Calculated properties

| compound | space group | system | lab value | theory | remark | result |
|---|---|---|---|---|---|---|
| Fe$_{6}$Ga (0001) surface | R$\bar{3}$m | - | - | RPBE | - | RPBE ΔE$_{ads}$(*O) -0.28 eV; RPBE ΔE$_{ads}$(*C) 1.53 eV; RPBE adsorption energy of C relative to that of O 1.809 eV |
| ThFeIr2 | P4/mmm | (221) surface | - | DFT (r2SCAN) | perhaps lowered by a distortion | specific surface energy 1.26 J/m2 |
| La$_{3}$SiN | Pnma | compare: mixture | - | RPBE | - | GGA-RPBE atomic volume 25.85 Å³ per atom; ΔE$_{f}$ (RPBE) -0.765 eV per atom; largest atomic magnetic moment calculated with the RPBE functional 0.00 μ_B |
| Y$_{6}$MnBi$_{2}$ (21$\bar{3}$0) surface | P$\bar{6}$2m | - | - | DFT (r2SCAN) | - | specific surface energy 0.95 J/m2 |
| ZrNb3N4 | P-6m2 | neutral N vacancy, N-rich | - | DFT (r2SCAN) | - | E$_{form}$ 4.14 eV |
| KAu$_{31}$S$_{16}$ (02$\bar{2}$1) surface | R$\bar{3}$m | - | - | DFT (r2SCAN) | - | specific surface energy 0.47 J/m2 |
| ThMo2Ge2C | P4/mmm | - | - | DFT (r2SCAN) | - | bulk modulus 188 GPa |
| Cs$_{2}$HfO$_{3}$ | Cmcm | - | - | DFT (r2SCAN) | - | D$_{calc}$ 6.33 g/cm^3; energy relative to competing phases -71 meV per atom; cohesive energy per atom 5.40 eV per atom |
| diamond cubic Si | - | - | band gap 1.1 eV (diamond structure, 0 K), smallest direct gap 3.35 eV (diamond, 0 K, at zone centre) | QSGW with the vertex | - | vertex-corrected QSGW band gap 1.31 eV; E$_{g}$^dir (QSGW + vertex) 3.40 eV |
| Bi$_{2}$TeSe$_{5}$ (021) surface | Cmcm | - | - | r2SCAN+rVV10 | - | specific surface energy 0.25 J/m2 |
| Ta$_{3}$Ga$_{2}$N (111) surface | P4$_{1}$32 | - | - | DFT (r2SCAN) | - | specific surface energy 1.99 J/m2 |
| CdCN$_{2}$ (01$\bar{1}$2) surface | R$\bar{3}$m | - | - | band alignment in G0W0 (on r2SCAN's bands) | - | G₀W₀ ionisation potential (IP) 6.36 eV; E$_{vac}$ − E$_{CBM}$ (G0W0, most stable face) 2.14 eV |